Computed values

Compound & Space group & Theory & Remark & Result \\
\hline
LaMg2Zn2Ga2 & R-3m & r2SCAN & metallic, and in good metals electrons carry most of the heat & ratio of bulk to shear moduli (K/G) 1.25; longitudinal elastic wave velocity (v_l) 4.93 km s⁻¹; S-wave velocity V_S 3.07 km s⁻¹; Debye velocity 3.38 km s⁻¹; θ_D 368 K; minimum lattice thermal conductivity κ_min 0.82 W/m-K \\
La2Ni15Rh2 & R-3m & r2SCAN & - & electronic density of states at the Fermi level N(E_F) 0.96 per eV per atom \\
Cm3Re2O10 & C2/m & r2SCAN & - & total magnetic moment 0.00 μB per formula unit \\
Rb2VCl5F & I4mm & r2SCAN+U+rVV10 & - & average Bader volume per Rb atom 26.7 Å3; average Bader volume per V atom 7.9 Å3; average Bader volume per Cl atom 29.8 Å3; average Bader volume per F atom 17.8 Å3 \\
Ca2EuCu2O4Cl2 & I4/mmm & r2SCAN & - & formation energy per atom -2.2 eV per atom \\
Rb2MnSc2Se6 & C2/m & r2SCAN+rVV10 & - & m*_h,b 0.36 m₀; effective hole mass parallel to a 0.42 m₀; out-of-plane hole effective mass (⊥ ab) 17 m₀ \\
TiCl3 & P31 & r2SCAN+U+rVV10 & - & C11 48.5 GPa; C12 14.6 GPa; C13 5.6 GPa; C33 25.6 GPa; C44 5.5 GPa; C14 -0.1 GPa \\
Li5V(PO4)2F2 & P21/c & r2SCAN+U & - & energy offset ΔE to the next same-spin valence band 0.00 eV; energy spacing ΔE between the α- and β-spin valence-band tops 0.13 eV \\